DFT results

compound  theory  total dipole moment [D]
gaseous Pt(CH3)2CpBr  ωB97X-D3(BJ)  5.18